Simulation summary

[ωB97M-V//ωB97X-D3(BJ)] gaseous VCl3(NiPr2), name: trichloro(diisopropylamido)vanadium: V 3d character of the excess-electron orbital in the relaxed anion = 57 %, N 2p character of the excess-electron orbital in the relaxed anion = 22 %, Cl 3p character of the excess-electron orbital in the relaxed anion = 14 %, √⟨r²⟩ of the excess-electron orbital at the anion's equilibrium structure = 1.6 angstrom